r²SCAN with HSE06 band edges predicts that a vacancy on the sulfur sublattice in La₃MgAlS₇ [P6₃] (Wyckoff site 6c, atomic coordinates 0.1, 0.58, 0.27) has a ZPL for capture of a valence-band hole (initial charge state 0) of 2.03 eV, a relaxation energy for hole capture in charge state 0 of 0.80 eV, an average phonon energy ⟨ħω⟩ for hole trapping at a defect of charge 0 of 34 meV, a lower limit on the Huang–Rhys factor for hole capture by a center of charge 0 of 23.4, a classical NMP hole-capture barrier (initial charge state 0) of 0.48 eV and a PL band maximum ħω_max for radiative capture of a VBM hole in charge state 0 of 1.24 eV.

r²SCAN with HSE06 band edges predicts that a nitrogen-on-sulfur substitution in CdZnS₂ [Pna2₁] (4a site at (0.07, 0.61, 0.64)) (remark: further charges may be stable) has a ZPL of the conduction-band-to-defect transition (initial charge state 0) of 1.96 eV, a relaxation energy E_rel (electron capture, initial charge 0) of 0.24 eV, an average phonon energy for electron capture in charge state 0 of 35 meV, a Huang–Rhys factor S (lower bound, electron capture, q = 0) of 6.9, a classical barrier for electron capture by multiphonon emission at a center of charge 0 of 3.12 eV and a peak photon energy emitted if electron capture by the 0 charge state is radiative of 1.72 eV.

r²SCAN with HSE06 band edges gives a vacancy on the oxygen sublattice in α-magnesium sulphate (8g (0.23, 0.46, 0.25)) (remark: further charges may be stable) a ZPL of the conduction-band-to-defect transition (initial charge state +1) of 5.92 eV, a relaxation energy E_rel (electron capture, initial charge +1) of 1.95 eV, an average phonon energy for electron capture in charge state +1 of 93 meV, a Huang–Rhys factor S (lower bound, electron capture, q = +1) of 20.9, a classical barrier for electron capture by multiphonon emission at a center of charge +1 of 2.03 eV and a peak photon energy emitted if electron capture by the +1 charge state is radiative of 3.97 eV.

r²SCAN+rVV10 with HSE06 band edges gives a vacancy on the selenium sublattice in CdZn₃Se₄ [Amm2] (Wyckoff 2b, (x, y, z) = (0.5, 0, 0.86)) a ZPL of the conduction-band-to-defect transition (initial charge state +2) of 1.22 eV, a relaxation energy E_rel (electron capture, initial charge +2) of 1.27 eV, an average phonon energy for electron capture in charge state +2 of 8 meV, a Huang–Rhys factor S (lower bound, electron capture, q = +2) of 160.6 and a classical barrier for electron capture by multiphonon emission at a center of charge +2 of 0.00 eV.